| Compound | Case | Theory | Remark | Minimum bond length from adsorbed-species carbon to surface ruthenium [Å] | Minimum bond length from adsorbed-species oxygen to surface ruthenium [Å] | Carbon–hydrogen bond length in the adsorbate [Å] | Carbon–oxygen bond length in the adsorbate [Å] |
|---|---|---|---|---|---|---|---|
| HCO adsorbed on Ru(0001) precovered with 1.3 dmbd per nm² | 1.59 nm² cell, dmbd: 2,3-dimethylbutadiene | rev-vdW-DF2 | an adsorbed state may be short-lived | 2.11 | 2.06 | 1.11 | 1.32 |